Simulation summary

Formula & Case & Functional & Remark & Thermodynamic charge transition level ε(+1/0) referenced to the Si$_{0.25}$Ge$_{0.75}$ valence band maximum [eV] \\
\hline
interstitial H near the interface of SiO2 on relaxed Si0.25Ge0.75(001) & 2.8 Å into the amorphous SiO2 from interface 2, bonded to 1 Ge at charge +1, bonded to 1 H at charge -1 & TASK & one site in one model; one charge is only metastable; the defect moves or rebonds away from this site; its depth differs with its charge; the same calculation in HSE06 missed its lab check & -0.80 \\